With r2SCAN molecular dynamics, we obtain for the recoil ejection of SiBr from the surface of dimerized Si(100) (2×1) carrying 0.8 Br atoms/nm² on former H sites of an adlayer of one H per dimer atom (kick along the outward normal to the group SiBr as a whole, which has 3 Si-Si bonds to the surface and whose Si lies 2.08 Å below the highest atom, 1.18 nm² cell at 0 K) (remark: not checked against measurements; it's so stretched that it may come apart) a kinetic energy left in the outward centre-of-mass motion of SiBr once free of the surface, estimated for a recoil of 20.13 eV of 9.16 eV.